Computed values

Q: What does DFT-PBEsol give for Co4HfNbSi4 (Cmmm) (+2.4% isotropic strain within the (010) plane)?
A: The density of states within about 0.2 eV of the Fermi level is 0.631 states/eV per atom.

Task: estimate the EAM (force field) result for Pd2Fe3 (R-3m).
Answer: volume 13.1 Å³ per atom

Task: estimate the TPSS result for Be2C (Fm-3m).
Answer: theoretical band gap 1.08 eV

Q: What does SevenNet-0 (machine-learned potential) give for Ba2AlNbO6 (Fm-3m)?
A: The formation energy is -2.92 eV per atom.

Task: estimate the DFT-PBEsol result for Ag5BiS4Cl2 (Amm2).
Answer: density 5.848 g/cm³, mean distance to the nearest neighbour 2.499 Å, lattice constant a 7.612 Å, lattice constant b 11.72 Å, lattice constant c 6.030 Å and mean distance from the Bi site to its 4 nearest neighbours 2.530 Å

Q: What does DFT-PBE give for a two-dimensional structure of TiMoTe4 (same cell size and shape as WMoTe4)?
A: The density of states within about 0.2 eV of the Fermi level is 0.881 states/eV per atom.

Task: estimate the SevenNet-l3i5 (machine-learned potential) result for BAl3AsSb3 (R3m).
Answer: formation energy -0.01 eV per atom

Q: What does DFT-PBEsol give for ordered Sn0.2Si0.8C (I-4m2) (+1.5% isotropic strain within the (100) plane)?
A: The lattice constant c is 22.89 Å, the density is 4.161 g/cm³, the mean distance to the nearest neighbour is 1.934 Å, the shortest distance from Sn to its first shell of neighbours is 2.133 Å, the longest distance from Sn to its first shell of neighbours is 2.140 Å and the strain normal to the (100) plane is -0.484 %.

Task: estimate the DFT (LDA) result for Cd6S3Se2Te (P31m).
Answer: hole mass (harmonic mean over directions) 0.162 m_e, shear modulus (Hill average) 16.52 GPa, Young's modulus (Hill average) 45.21 GPa, elastic constant C11 80.22 GPa and elastic constant C12 47.81 GPa

Task: estimate the GW (G0W0 from PBE) result for SnGeSSe3 (P3m1) (-0.8% isotropic strain within the (0001) plane).
Answer: theoretical smallest direct gap 1.075 eV

Q: What does DFT-PBE give for K2AuInI6 (P4/mmm) (at 2 GPa)?
A: The lattice constant a is 5.781 Å, the lattice constant c is 11.63 Å, the density is 4.920 g/cm³, the mean distance to the nearest neighbour is 3.083 Å, the shortest distance from Au to its first shell of neighbours is 2.890 Å and the longest distance from Au to its first shell of neighbours is 2.936 Å.

Q: What does DFT-PBEsol give for TaMo3N4 (C2/m)?
A: The mean distance from the Ta site to its 6 nearest neighbours is 2.176 Å.